Calculated properties

We ran r²SCAN on In in place of Si at the interface of WSi2(110) on Si(001) (0.56×10¹⁴ per cm²) (remark: an idealized interface; this method failed its lab check) and found that its segregation energy (from the interior of Si) is -1.32 eV, its segregation energy (from the interior of WSi2) is -2.19 eV and its shift of the electron barrier (doped less clean) is -0.03 eV.
We ran r2SCAN+rVV10 with HSE06 band edges on PbWO4(101) (scheelite structure) with a Cr(110) overlayer and found that its electron barrier is 1.28 eV.
We ran r2SCAN+rVV10 on the B2 TbZn(110)/rhombohedral RbSmO2(10-14) interface and found that its shortest distance across is 2.21 Å and its interface dipole is 3.42 eV.
We ran r2SCAN+rVV10 on the body-centered cubic Mo(111)/hexagonal Co(0001) interface and found that its work of separation is 3.98 J/m², its shortest distance across is 2.47 Å and its contact potential is -1.07 eV.
We ran r2SCAN+rVV10 on the cubic NiAl(110)/cubic LaPt2(110) interface and found that its work of separation is 3.00 J/m², its shortest distance across is 2.56 Å and its contact potential is 1.42 eV.
When the Hf2Ni–GaAs(001) interface is calculated with r2SCAN with HSE06 band edges (remark: this method failed its lab check), the electron barrier is 0.36 eV and the hole barrier is 0.87 eV.
When the KxAg1−xTaO3 (x = 0.5)/Sr0.5Pb0.5Sn0.25Ge0.75O3 heterojunction grown on Sr0.5Pb0.5Sn0.25Ge0.75O3(001) is calculated with a dielectric-dependent hybrid + SOC, the hole barrier from the first layer into the second is -0.362 eV, the calculated first layer's gap is 3.393 eV and the calculated second layer's gap is 1.960 eV.
We ran r2SCAN+rVV10 on the monoclinic Cu6Sn5(001)/orthorhombic PtSi(011) interface and found that its work of separation is 2.10 J/m², its shortest distance across is 2.38 Å and its contact potential is -0.53 eV.
When PtSi on Si(111), with segregated Bi is calculated with r2SCAN with HSE06 band edges (remark: this method failed its lab check), the electron barrier is 0.58 eV and the hole barrier is 0.54 eV.
When the tetragonal FeF2(001)/tetragonal InGaSb2(001) [zincblende (100)] interface is calculated with r2SCAN+rVV10, the work of separation is 0.85 J/m², the shortest distance across is 2.31 Å and the interface dipole is -0.21 eV.
We ran r2SCAN+rVV10 on the orthorhombic InGaN2(100) [wurtzite (11-20)]/rhombohedral B6P(01-12) interface and found that its work of separation is 3.56 J/m², its shortest distance across is 1.52 Å and its interface dipole is -0.36 eV.
We ran r2SCAN+rVV10 on Pm-3m YZn(100) on P4/nmm TaMoN(001) and found that its work of separation is 2.58 J/m², its shortest distance across is 2.41 Å and its contact potential is 0.61 eV.
When the Ti3Au–diamond(001) interface is calculated with r2SCAN with HSE06 band edges (remark: this method failed its lab check), the electron barrier is 3.93 eV and the hole barrier is 1.37 eV.
We ran r2SCAN+rVV10 on the B1 MgO(100)/orthorhombic In4Se3(010) interface and found that its work of separation is 0.24 J/m², its shortest distance across is 2.84 Å and its interface dipole is -0.74 eV.
When the interface of Ge with CdS is measured, the valence band offset is 1.75 eV (Ge's edge is the higher, (10-10) face, no intralayer, Ge overlayer on CdS, photoemission). We ran HSE on cubic CdS(110)/cubic Ge(110) and found that its valence offset (film less substrate) is -1.90 eV.
When P4/mmm TiAl(101) on P63/mmc LiO(10-10) is calculated with r2SCAN+rVV10 (remark: this method failed a lab check: work of separation), the work of separation is 5.89 J/m².
When a bilayer with CdI2 on top of PbI2 is calculated with r2SCAN+rVV10, the binding energy is 8.55 meV/Å², the spacing is 3.824 Å and the interface dipole is -0.009 eV.
When the CoSi2–InAlP2(001) interface is calculated with r²SCAN, the interface energy is 1.36 J/m².
When I-4 Zr3Te(110) on Fd-3m Mg2GeO4(110) is calculated with r2SCAN+rVV10 with HSE06 band edges (remark: this method failed a lab check: a barrier's change between two metals on one substrate), the electron barrier is 0.59 eV and the hole barrier is 4.66 eV.
When the PtSb–GaN(000-1) interface is calculated with r²SCAN, the interface energy is 1.57 J/m².
We ran HSE06 with r2SCAN's spin-orbit shift on a bilayer with InSe on top of MoSeTe and found that its calculated lower sheet's gap is 1.592 eV and its calculated upper sheet's gap is 2.388 eV.
We ran r2SCAN+rVV10 on P42/mnm RuIn3(100) on Immm K2PtS2(001) and found that its work of separation is 0.64 J/m², its shortest distance across is 2.74 Å and its interface dipole is 3.23 eV.
When the hexagonal LaZn5(11-21)/tetragonal BAsO4(100) interface is calculated with r2SCAN+rVV10, the shortest distance across is 1.87 Å and the interface dipole is -1.17 eV.
We ran r2SCAN+rVV10 on Pm-3m MgAu(110) on Pm-3m VIr3(110) and found that its work of separation is 3.56 J/m², its shortest distance across is 2.65 Å and its contact potential is -0.60 eV.
When Si2N2O(010) (sinoite structure) with a Zn(0001) overlayer is calculated with r2SCAN+rVV10 with HSE06 band edges, the electron barrier is 4.07 eV.
When F-43m GaP(110) on I-42d AgAlS2(110) is calculated with r2SCAN+rVV10 with dielectric-dependent hybrid r2SCAN band edges (remark: this method missed its lab check), the valence offset (film less substrate) is 1.34 eV and the conduction offset (film less substrate) is -0.16 eV.
We ran r2SCAN+rVV10 on the rhombohedral Ti2O3(01-12)/ferroelectric orthorhombic HfO2(210) interface and found that its shortest distance across is 1.96 Å and its interface dipole is -0.45 eV.
When TaC(110) (rock salt structure) with a Li(110) overlayer is calculated with r2SCAN+rVV10, the work of separation is 2.85 J/m², the work of adhesion (at most twice the metal's surface energy) is 1.10 J/m², the contact angle is 0 degrees and the spacing is 1.78 Å.
We ran r2SCAN+rVV10 with HSE06 band edges on cubic CaO(100)/hexagonal Na3As(0001) and found that its valence offset (film less substrate) is -2.45 eV and its conduction offset (film less substrate) is 2.15 eV.
When the t-ZrO2(101)/graphene interface is calculated with r2SCAN+rVV10 (remark: this method missed its lab check), the electronic permittivity of the film along the normal is 5.11.
When the SrHfxTi1−xO3 (x = 0.75)/KTaO3 heterojunction grown on SrZrO3(001) is calculated with a dielectric-dependent hybrid + SOC (remark: this method failed a lab check: barrier for electrons), the electron barrier from the first layer into the second is -0.979 eV.
We ran r2SCAN with HSE06 band edges on crystalline Cu3Ni on amorphous ZrO2 with 2 O/nm² between them (remark: a learned potential made the glass; doubtful) and found that its hole barrier is 2.842 eV.